DFT results

| crystal | space group | system | theory | result |
|---|---|---|---|---|
| MnTiF6 | P-1 | - | HSE06 hybrid DFT | highest Γ-point phonon frequency of the simulation cell 661.9 1/cm; largest local spin magnetic moment μ_spin 4.475 Bohr magnetons |
| AgAlSiTeSe3 | P1 | - | r2SCAN meta-GGA | highest Γ-point phonon frequency of the simulation cell 403.1 1/cm; ΔE_mix vs. I-4 AgAlSiTe4 and I-4 AgAlSiSe4 10.30 meV atom⁻¹ |
| ZnCd5Te6 | P31m | - | r2SCAN meta-GGA | highest Γ-point phonon frequency of the simulation cell 165.9 1/cm; ΔE_mix vs. P63mc ZnTe and P63mc CdTe 3.384 meV atom⁻¹ |
| ZrPdLi | Fmm2, No. 42 | - | PET-OMat-S (machine-learned potential) | highest Γ-point phonon frequency of the simulation cell 447.6 1/cm |
| Ag2HgSnSe3S | Cm, No. 8 | - | r2SCAN meta-GGA | highest Γ-point phonon frequency of the simulation cell 313.9 1/cm; ΔE_mix vs. I-42m Ag2HgSnS4 and I-42m Ag2HgSnSe4 0.816 meV atom⁻¹ |
| nickelous oxide | R-3m, No. 166 | uniaxial strain ε = -1% along [1-100] | rigid-ion Morse (force field) | highest Γ-point phonon frequency of the simulation cell 726.5 1/cm; energy difference ΔE with respect to the unstrained lattice 0.847 meV atom⁻¹; uniaxial stress (tension positive) -2.954 GPa |
| Y2CO | R-3m, No. 166 | - | SevenNet-0 (machine-learned potential) | highest Γ-point phonon frequency of the simulation cell 465.9 1/cm |
| Y2AlN3 | Immm | - | r2SCAN meta-GGA | highest Γ-point phonon frequency of the simulation cell 641.2 1/cm |
| Ca2Pt2Ga | C2/m | - | PET-OMat-S (machine-learned potential) | highest Γ-point phonon frequency of the simulation cell 223.4 1/cm |
| Li2ZnBr3Cl | Cm | - | r2SCAN meta-GGA | highest Γ-point phonon frequency of the simulation cell 353.9 1/cm; ΔE_mix vs. P-42m Li2ZnBr4 and P-42m Li2ZnCl4 1.75 meV atom⁻¹ |
| Ca2PoTe | P4/mmm, No. 123 | - | r2SCAN meta-GGA | highest Γ-point phonon frequency of the simulation cell 164.9 1/cm; ΔE_mix vs. Fm-3m CaPo and Fm-3m CaTe 5.534 meV atom⁻¹ |
| Li3RhO4 | Cmmm, No. 65 | (010)-plane biaxial strain: -2% | revPBE0 | highest Γ-point phonon frequency of the simulation cell 709.5 1/cm; largest local spin magnetic moment μ_spin 0.992 Bohr magnetons; energy difference ΔE with respect to the unstrained lattice 3.769 meV atom⁻¹; avg. in-plane stress (+ = tension) -3.493 GPa |
| Sn4SSe2Te | Pmm2, No. 25 | - | rev-vdW-DF2 | highest Γ-point phonon frequency of the simulation cell 184.1 1/cm |
| VRhIn | P4/nmm, No. 129 | - | DFT (PBEsol) | highest Γ-point phonon frequency of the simulation cell 309.1 1/cm |
| Sb2Se3 | C2/m | - | rVV10 | highest Γ-point phonon frequency of the simulation cell 193.0 1/cm |
| Ag4SiGeTe6 | Cm, No. 8 | - | r2SCAN meta-GGA | highest Γ-point phonon frequency of the simulation cell 354.5 1/cm; ΔE_mix vs. Imm2 Ag2GeTe3 and Imm2 Ag2SiTe3 -1.279 meV atom⁻¹ |